F_O in a-Al2O3 between platinum electrodes with (111) surfaces, at interface 1, 2.5 Å away from the last atomic plane of the electrode, bonded to 2×Al and 1×Pt, 9.9×10¹³ cm⁻² by LAK (remark: one site in one model; run without spin; only its sign was checked against measurements) -> Δφbn (positive if EWF rises) -0.17 eV
substitutional F_O in the TaN(001)-electrode/a-Al2O3/TaN(001)-electrode stack, at interface 1, 2.0 Å away from the last atomic plane of the electrode, bonded to 2×Al and 1×Ta, 8.0×10¹³ cm⁻² by LAK (remark: one site in one model; only its sign was checked against measurements) -> Δφbn (positive if EWF rises) -0.22 eV
interstitial N in a heterostructure of amorphous SiO2 between TaN(001) electrodes carrying 4.0 extra O per square nanometre, 2.0 Å from the terminating plane of the electrode at interface 1, density per area 8.0×10¹³ cm⁻² by DFT (PBEsol) (remark: one site in one model; includes a wider rearrangement of the stack; another form of the defect shifts it differently; only its sign was checked against measurements) -> Δφbn (positive if EWF rises) 0.30 eV
substitutional N on the O site in a Mo(110)/monoclinic HfO2(010)/Mo(110) stack with 5.6 excess O atoms per nm², in monoclinic HfO2, 4.5 Å from the outermost electrode layer at interface 1, site with 3 Hf nearest neighbours, areal density 9.4×10¹³ cm⁻² by r2SCAN meta-GGA (remark: one site in one model; only its sign was checked against measurements) -> Δφbn (positive if EWF rises) 0.35 eV
interstitial H in a heterostructure of amorphous HfO2 between TiN(001) electrodes carrying 5.2 extra O per square nanometre, in the electrode, 3.2 Å from interface 1, 8.6×10¹³ cm⁻² by HSE06 hybrid DFT (remark: one site in one model; only its sign was checked against measurements) -> Δφbn (positive if EWF rises) 0.00 eV
Al on W's site in a stack of monoclinic HfO2(010) between W(110) electrodes with 5.6 more O per nm², electrode plane in contact with the oxide, interface 1, first shell of 1 O + 10 W, defect coverage 9.4×10¹³ cm⁻² by LAK (remark: one site in one model; only its sign was checked against measurements) -> Δφbn (positive if EWF rises) -0.01 eV
O on N's site in a stack of amorphous Ta2O5 between TiN(001) electrodes with 5.2 more O per nm², 4.3 Å inside the electrode from interface 1, at a site bonded to 6 Ti, 8.6×10¹³ per cm² by LAK (remark: one site in one model; only its sign was checked against measurements) -> Δφbn (positive if EWF rises) 0.00 eV
substitutional Ti on the Hf site in the Ti3AlC(001)/m-HfO2(001)/Ti3AlC(001) metal–insulator–metal stack, interface 1, 3.0 Å from the electrode's outer plane, site bound to 6 O, 7.5×10¹³ /cm² by LAK (remark: one site in one model; another form of the defect shifts it differently; only its sign was checked against measurements) -> Δφbn (positive if EWF rises) 0.20 eV